## pristine Ge(001)(2×1), band of the symmetric P-H stretch of PH2 bonded to Ge (one mode per cell) at the reacting site after the step PH3(g) → PH2* + H* (at the two atoms of one dimer (bare Ge and bare Ge)), simulation cell of 2.6 nm²
GGA-PBEsol results
remark: the product may have lower forms
harmonic frequency ω: 2273 1/cm

## amorphous InGaZnO_x (In/Ga/Zn molar ratio 1/2/1), H atom (neighbours Ga at 1.63 Å (which has 4 O), Ga at 1.77 Å (4 O); nearest O at 2.44 and 2.53 Å) at interstitial H (charge -1; as H on metal; nearest metals Ga at 1.6 Å, Ga at 1.8 Å, Ga at 2.8 Å, In at 3.0 Å and Ga at 3.2 Å)
HSE06 on r2SCAN geometries results
remark: such values missed their lab check, which had only other elements; a learned potential made the glass; usually not the lowest form at this charge
²H quadrupole coupling constant C_Q: 0.105 MHz
electric-field-gradient (EFG) asymmetry η: 0.04

## O diffusion along the coincidence interface of Cu(111) with Ru(0001), matched at 13:12 surface cells, rotated by 16.1°, Ru strained by -2.7% and -2.7%
RPBE results
remark: the same calculation in r2SCAN missed its lab check; an idealized interface
migration activation energy Em of the O interstitial along [-101]: 0.91 eV
migration activation energy Em of the O interstitial along [1-21]: 0.91 eV

## clean W(110) surface, surface W atom (bonded to 10 W, and to N of the adsorbate; 0.1 Å above the adsorbate-free surface's top heavy atom) beside intact adsorbed trimethyl(pyrrolidino)silane, 0.88 nm⁻² coverage
RPBE ΔSCF on r2SCAN+rVV10 geometries results
remark: its lab check passed, but had no case like this
W 4f7/2 core-level binding energy (CLBE, Fermi-level reference, aligned to one measured peak): 31.34 eV
binding energy offset of the tungsten 4f7/2 photoemission peak from the substrate's own peak: -0.05 eV

## anatase-phase TiO2 with phosphorus substituting for 4 of the titanium atoms and 1 titanium vacancy in 12 formula units, lowest-energy configuration found, zero stress, space group P1, axes of the ideal anatase cell with a ≤ b
PBEsol on r2SCAN+rVV10 geometries results
remark: not checked against measurements; the anatase cell is partly reconstructed
mean O Born charge Z* parallel to a: -2.41 e
mean oxygen dynamical effective charge along the b axis: -2.35 e
mean oxygen Born dynamical charge along c: -2.23 e

## sulfur adatom on gold (111)
transition-state theory on r2SCAN+rVV10 results
remark: this method missed its lab check on barriers
hopping rate per path in the easiest direction at 25 °C: 58000 s⁻¹
hopping rate per path in the easiest direction at 100 °C: 2.3e+06 s⁻¹
hopping rate per path in the easiest direction at 250 °C: 1.6e+08 s⁻¹
hopping rate per path in the easiest direction at 400 °C: 1.6e+09 s⁻¹

## 3C-SiC, Si-site Ga (GaSi), 3C polytype, charge 0, spin 1/2, about C3v symmetry, nucleus: Si with 4 C at 1.88 to 1.89 Å, 3.47 Å from the atom with the most spin, mean of 3 alike
HSE results
spin-up minus spin-down electron count in the atom's Voronoi cell: -0.001 electrons
s-orbital spin population in the atom's PAW sphere: -0.001 electrons
p contribution to the site's PAW-sphere spin magnetisation: -0.002 electrons
d contribution to the site's PAW-sphere spin magnetisation: 0.002 electrons

## amorphous oxide of In and Ga in the atomic ratio 1:5, O atom (bonded to 3 Ga; 2.78 Å from the defect) at an O vacancy holding one H (charge -1; as H on metal; the missing O was bonded to 1 In and 2 Ga; nearest metals Ga at 1.7 Å, In at 1.8 Å, Ga at 2.2 Å, Ga at 3.2 Å and Ga at 3.3 Å)
r²SCAN results
remark: such values missed their lab check; a learned potential made the glass; metals trap two of the electrons, and in HSE06 such forms are almost never as stable as charge +1
¹⁷O quadrupole coupling C_Q (eQV_zz/h): 4.39 MHz
electric-field-gradient (EFG) asymmetry η: 0.39

## decomposition of adsorbed MoCl5 to adsorbed MoCl4 and adsorbed Cl on silicon-terminated tetragonal MoSi2(112) with 4.8 preadsorbed chlorine atoms per square nanometer, A = 1.24 nm²
harmonic transition-state theory on RPBE//rev-vdW-DF2 results
remark: the surface itself rearranges; the layer rearranges into a higher form than its reference, and a lower one may exist; may be too fast, as any rise to the separated fragments isn't counted
log10(reaction probability per collision from the gas) at 300 °C, site blocking by the layer ignored: -25.2

## amorphous InGaZnO_x (In/Ga/Zn molar ratio 5/1/3), In atom (bonded to 6 O at 2.13 to 2.49 Å), quenched, defect-free, sample ID 5
r2SCAN with semicore states results
remark: such values missed their lab check, which had only other elements; a learned potential made the glass
C_Q(¹¹⁵In): 141 MHz

## fluorinated monoclinic HfO2(-111), with 18.3 F per nm², reaction Hf(OH)3* + F* + H2O(g) → Hf(OH)4* + HF(g) at a top Hf atom (originally bonded to 6 F; already out on the surface, 6.3 Å from its lattice site), in a rebuilt form of the surface, 1.31 nm² cell
rev-vdW-DF2//r2SCAN+rVV10 results
remark: not checked against measurements; a state is an ion pair, not a neutral adsorbed molecule; a state may be metastable; includes a rearrangement of the surface; the surface has many rebuilt forms, and lower ones may exist; the surface is metastable, as it has a lower form
ΔE_uptake of the ligand: 0.17 eV

## fluorinated β-Ga2O3(010) with surface densities of 2.9 nm⁻² terminal F and 8.7 nm⁻² bridging F, etch step HCl(g) → Cl (on 1 Ga) + H (on 1 O) (HCl splitting its H-Cl bond, starting over Ga and O), in-plane cell area of 1.37 nm²
r2SCAN+rVV10 results
remark: not checked against measurements; the surface is metastable, as it has a lower form
intrinsic activation barrier (referenced to the adsorbed reactants): 0.48 eV
saddle-point energy relative to the separated-reactant asymptote: -0.27 eV
reverse activation energy: 0.48 eV